First-principles data

When the mean spectrum of 8 random O atoms in low-density amorphous InGaZnO4 (5.24 g/cm³) (defect-free, quenched sample 2, 1 eV broadening, energy scale calibrated to ZnO's measured peak) is calculated with r2SCAN with half a core hole (remark: such values missed their lab check; a learned potential made the glass), the onset of the O K-edge absorption (where the cross-section reaches 0.25 Mb) is 532.21 eV, the centroid of the O K-edge absorption (over 528 to 548 eV) is 538.86 eV and the peak energy of the O K-edge absorption (the only peak) is 535.2 eV. We ran r2SCAN with a full core hole on the mean spectrum of 8 random O atoms in amorphous In-Ga oxide (In:Ga = 1:1) (defect-free, quenched sample 3, 1 eV broadening, energy scale calibrated to ZnO's measured peak) (remark: such values missed their lab check; a learned potential made the glass) and found that its onset of the O K-edge absorption (where the cross-section reaches 0.25 Mb) is 532.07 eV, its centroid of the O K-edge absorption (over 528 to 548 eV) is 538.60 eV, its peak energy of the O K-edge absorption (1st of 2 peaks) is 534.6 eV and its peak energy of the O K-edge absorption (2nd of 2 peaks) is 537.0 eV. We ran r2SCAN with a full core hole on an O atom (neighbours Zn at 1.97 Å (which has 4 O), Zn at 1.99 Å (4 O), Zn at 2.01 Å (5 O), Zn at 2.02 Å (4 O)) in a-InZnO (In:Zn = 1:3) (defect-free, quenched sample 3, 1 eV broadening, energy scale calibrated to ZnO's measured peak) (remark: such values missed their lab check; a learned potential made the glass) and found that its onset of the O K-edge absorption (where the cross-section reaches 0.25 Mb) is 531.55 eV, its centroid of the O K-edge absorption (over 528 to 548 eV) is 538.77 eV, its peak energy of the O K-edge absorption (1st of 4 peaks) is 533.1 eV, its peak energy of the O K-edge absorption (2nd of 4 peaks) is 537.4 eV, its peak energy of the O K-edge absorption (3rd of 4 peaks) is 543.1 eV and its peak energy of the O K-edge absorption (4th of 4 peaks) is 547.1 eV. When an O atom (neighbours Zn at 1.87 Å (which has 4 O), Zn at 1.92 Å (4 O), In at 2.12 Å (5 O); 3.22 Å from the defect) at an O vacancy (charge +2; the missing O was bonded to 1 In, 1 Ga and 2 Zn; nearest metals Zn at 2.4 Å, Zn at 2.4 Å, Ga at 2.6 Å, Zn at 3.3 Å and Ga at 3.4 Å) in amorphous In-Ga-Zn oxide (In:Ga:Zn = 1:1:2) (1 eV broadening, energy scale calibrated to ZnO's measured peak) is calculated with LAK with a full core hole on r2SCAN geometries (remark: such values missed their lab check; a learned potential made the glass; includes a lasting rearrangement of the glass), the onset of the O K-edge absorption (where the cross-section reaches 0.25 Mb) is 531.12 eV, the centroid of the O K-edge absorption (over 528 to 548 eV) is 538.24 eV, the peak energy of the O K-edge absorption (1st of 2 peaks) is 534.6 eV and the peak energy of the O K-edge absorption (2nd of 2 peaks) is 539.5 eV. We ran r2SCAN with a full core hole on an O atom (of a hydroxyl; neighbours In at 2.27 Å (which has 6 O), In at 2.33 Å (6 O); H at 0.978 Å; 0.98 Å from the defect) at interstitial H (charge +1; as a hydroxyl; nearest metals In at 2.6 Å, In at 2.8 Å, In at 2.9 Å, In at 3.2 Å and In at 3.3 Å) in a-In2O3 (1 eV broadening, energy scale calibrated to ZnO's measured peak) (remark: such values missed their lab check; a learned potential made the glass) and found that its onset of the O K-edge absorption (where the cross-section reaches 0.25 Mb) is 532.96 eV, its centroid of the O K-edge absorption (over 528 to 548 eV) is 538.42 eV, its peak energy of the O K-edge absorption (1st of 2 peaks) is 535.6 eV and its peak energy of the O K-edge absorption (2nd of 2 peaks) is 538.9 eV. We ran r2SCAN with a full core hole on an O atom (neighbours Ga at 1.87 Å (which has 4 O), In at 2.11 Å (5 O), In at 2.22 Å (6 O), In at 2.58 Å (4 O); 2.07 Å from the defect) at an O vacancy (charge 0; the missing O was bonded to 3 In and 1 Ga; nearest metals In at 1.3 Å, Ga at 2.0 Å, In at 2.4 Å, In at 2.5 Å and Zn at 3.1 Å) in amorphous mixed oxide of indium, gallium and zinc in the atomic proportions 1:2:1 (1 eV broadening, energy scale calibrated to ZnO's measured peak) (remark: such values missed their lab check; a learned potential made the glass) and found that its onset of the O K-edge absorption (where the cross-section reaches 0.25 Mb) is 531.79 eV, its centroid of the O K-edge absorption (over 528 to 548 eV) is 538.40 eV, its peak energy of the O K-edge absorption (1st of 3 peaks) is 533.4 eV, its peak energy of the O K-edge absorption (2nd of 3 peaks) is 537.4 eV and its peak energy of the O K-edge absorption (3rd of 3 peaks) is 540.0 eV. When an O atom (neighbours Ga at 1.84 Å (which has 4 O), Zn at 1.87 Å (4 O), In at 2.15 Å (5 O)) in amorphous mixed oxide of indium, gallium and zinc in the atomic proportions 4:1:1 (defect-free, quenched sample 4, 1 eV broadening, energy scale calibrated to ZnO's measured peak) is calculated with r2SCAN with half a core hole (remark: such values missed their lab check; a learned potential made the glass), the onset of the O K-edge absorption (where the cross-section reaches 0.25 Mb) is 532.13 eV, the centroid of the O K-edge absorption (over 528 to 548 eV) is 539.02 eV, the peak energy of the O K-edge absorption (1st of 4 peaks) is 533.8 eV, the peak energy of the O K-edge absorption (2nd of 4 peaks) is 535.5 eV, the peak energy of the O K-edge absorption (3rd of 4 peaks) is 536.9 eV and the peak energy of the O K-edge absorption (4th of 4 peaks) is 547.0 eV. When an O atom (neighbours In at 2.07 Å (which has 6 O), In at 2.15 Å (6 O), In at 2.26 Å (6 O)) in a-InGaO (In:Ga = 3:1) (defect-free, quenched sample 2, 1 eV broadening, energy scale calibrated to ZnO's measured peak) is calculated with r2SCAN with half a core hole (remark: such values missed their lab check; a learned potential made the glass), the onset of the O K-edge absorption (where the cross-section reaches 0.25 Mb) is 530.93 eV, the centroid of the O K-edge absorption (over 528 to 548 eV) is 538.12 eV, the peak energy of the O K-edge absorption (1st of 3 peaks) is 533.0 eV, the peak energy of the O K-edge absorption (2nd of 3 peaks) is 538.6 eV and the peak energy of the O K-edge absorption (3rd of 3 peaks) is 544.1 eV.